Calculated properties

crystal; system; method; remark; result
AlN(10-10), with one NH2 on each top Al and one H on each top N; "reaction N-AlMe(OiPr)* + NH2 → N-Al(OiPr)(CH2)* + NH3 (hydrogen abstraction by a radical; following N-H* + AlMe2(OiPr) → N-AlMe(OiPr)* + CH4; the grafted Al is bonded to one N and one NH2 of the surface), 0.93 nm² cell"; transition-state theory on HSE06-D3(BJ)//r2SCAN+rVV10; not checked against measurements; "log10 of the rate constant of crossing the barrier in s⁻¹ (from the adsorbed state, 300 °C) 10.8; log10 of the rate constant of crossing the barrier in s⁻¹ (from the adsorbed state, 400 °C) 11.2"
OH-terminated α-cristobalite SiO₂(101), 4.9 single SiOH/nm²; "reaction O-Ni(C5H5)* + H2O + H2O → O-Ni(OH)* + CpH + H2O (co-reactant's ligand exchange; following O-H* + NiCp2 → O-Ni(C5H5)* + CpH; the grafted Ni is bonded to one O of the surface), 1.63 nm² surface cell"; transition-state theory on ωB97M-V//r2SCAN+rVV10; "r2SCAN+rVV10 missed its lab check on barriers; a higher saddle may lie on the way; a spin crossing wasn't calculated; the path was followed in a higher electronic state"; "log10 of the rate constant of crossing the barrier in s⁻¹ (from the adsorbed state, 100 °C) -18.7; log10 of the rate constant of crossing the barrier in s⁻¹ (from the adsorbed state, 200 °C) -12.2; log10 of the rate constant of crossing the barrier in s⁻¹ (from the adsorbed state, 300 °C) -8.1; log10 of the rate constant of crossing the barrier in s⁻¹ (from the adsorbed state, 400 °C) -5.1"
H-covered Si(001)-(2×1) with rebonded SB step edges, apart from the reacting sites; "reaction C2H4(g) → C2H4* (addition to dangling bonds; one C atom bonds to each site) at the two atoms of the upper terrace's last dimer (bare Si and bare Si), 4.73 nm² surface cell"; transition-state theory on HSE06-D3(BJ)//r2SCAN+rVV10 with a ωB97M-V cluster correction; r2SCAN+rVV10 missed its lab check on barriers; "log10 of the rate constant of crossing the barrier in s⁻¹ (from the adsorbed state, 800 °C) 11.9; log10 of the rate constant of crossing the barrier in s⁻¹ (from the adsorbed state, 1000 °C) 12.0"
hydroxylated monoclinic HfO2(-111), with 2.3 terminal OH and 2.3 bridging OH per nm²; reaction O-H* + InCp → O-In* + CpH (first ligand exchange), 1.31 nm² cell; transition-state theory on rev-vdW-DF2//r2SCAN+rVV10; "r2SCAN+rVV10 missed its lab check on barriers; other bonds change too"; "log10 of the rate constant of crossing the barrier in s⁻¹ (from the adsorbed state, 300 °C) 8.5; log10 of the rate constant of crossing the barrier in s⁻¹ (from the adsorbed state, 400 °C) 9.2"
H-covered Ge(111) with one adatom bound to each topmost Ge; etch step (*Ge)SiHCl2 → *GeH + SiCl2(g) (SiCl2 leaving), 1.25 nm² surface cell; transition-state theory on rev-vdW-DF2//r2SCAN+rVV10; r2SCAN+rVV10 missed its lab check on barriers; "log10 of the rate constant of crossing the barrier in s⁻¹ (25 °C) -18.5; log10 of the rate constant of crossing the barrier in s⁻¹ (250 °C) -4.9; log10 of the rate constant of crossing the barrier in s⁻¹ (600 °C) 2.3"
β-Si₃N₄(0001) with NH₂ and NH coverages of 6.0 and 6.0 nm⁻²; etch step (*N)2(*NH)SiCl + HF(g) → (*N)2(*NH)SiF + HCl(g) (HF replacing Cl), 1.50 nm² surface cell; transition-state theory on HSE06-D3(BJ)//r2SCAN+rVV10 with a CCSD(T) cluster correction; r2SCAN+rVV10 missed its lab check on barriers; "log10 of the rate constant of crossing the barrier in s⁻¹ (from the adsorbed state, 25 °C) -21.8; log10 of the rate constant of crossing the barrier in s⁻¹ (from the adsorbed state, 250 °C) -6.6; log10 of the rate constant of crossing the barrier in s⁻¹ (from the adsorbed state, 600 °C) 1.5"
hydroxylated α-Al₂O₃(0001) surface (15.3 bridging OH nm⁻²); reaction O-H* + Sb(NMe2)3 → O-Sb(NMe2)2* + HNMe2 (first ligand exchange), 1.37 nm² surface cell; transition-state theory on ωB97M-V//r2SCAN+rVV10; r2SCAN+rVV10 missed its lab check on barriers; "log10 of the rate constant of crossing the barrier in s⁻¹ (from the adsorbed state, 100 °C) 1.0; log10 of the rate constant of crossing the barrier in s⁻¹ (from the adsorbed state, 200 °C) 3.2; log10 of the rate constant of crossing the barrier in s⁻¹ (from the adsorbed state, 300 °C) 4.7; log10 of the rate constant of crossing the barrier in s⁻¹ (from the adsorbed state, 400 °C) 5.7"
H-covered, Si-terminated Ge(001)-2×1 surface; reaction H* + H* → H2(g) (recombinative desorption) at neighbouring atoms of two dimers in one row (Si-H and Si-H), 2.56 nm² surface cell; transition-state theory on HSE06-D3(BJ)//r2SCAN+rVV10; r2SCAN+rVV10 missed its lab check on barriers; "log10 of the rate constant of crossing the barrier in s⁻¹ (300 °C) -6.2; log10 of the rate constant of crossing the barrier in s⁻¹ (400 °C) -3.2; log10 of the rate constant of crossing the barrier in s⁻¹ (500 °C) -1.0"